| Crystal | System | Functional | Remark | Result |
|---|---|---|---|---|
| amorphous In-Ga-Zn-O (In:Ga:Zn = 2:2:1) | Ga atom (bonded to 5 O; 3.93 Å from the defect) at interstitial H (charge -1; as H on metal; nearest metals Zn at 1.6 Å, In at 1.9 Å, In at 3.0 Å, Zn at 3.3 Å and Zn at 3.3 Å) | DFT-r2SCAN | not checked against measurements; a learned potential made the glass; usually not the lowest form at this charge; includes a lasting rearrangement of the glass; without the cell's charged background, about 0.2 eV higher per unit of positive charge; with the core hole its sign may differ | Ga 1s XPS binding energy shift (initial-state approximation) referenced to the mean of all Ga sites in the defect-free film 0.16 eV; initial-state Ga 1s core-level binding energy shift relative to the same atom in the defect-free structure 0.14 eV |
| potassium–bismuth neutral-atom pair in isolation | lowest-energy electronic solution found, head-on encounter, energy as ECM | scalar-relativistic r²SCAN | not checked against measurements | internuclear separation at closest approach for E = 300 eV 0.900 Å; internuclear separation at closest approach for E = 1000 eV 0.644 Å; internuclear separation at closest approach for E = 3000 eV 0.4507 Å |